Calculated properties

Within PBE, Lu₂O₆ScTi in I4/m, no. 87 is found to have a density of 7.528 g/cc, an average nearest-neighbor distance ⟨d_NN⟩ of 2.056 Å, a lattice constant a of 5.492 Å, a unit-cell parameter c of 7.881 Å and a Lu-site bond length averaged over the 8 nearest neighbours of 2.549 Å.
Ag₃Cu₃Sn₂ in Pmm2, no. 25 was studied in PBEsol, where its density equals 9.666 g/cc, its average nearest-neighbor distance ⟨d_NN⟩ equals 2.749 Å, its lattice constant a equals 4.474 Å, its unit cell dimension b equals 5.809 Å, its unit-cell parameter c equals 4.968 Å and its Cu-site bond length averaged over the 12 nearest neighbours equals 2.826 Å.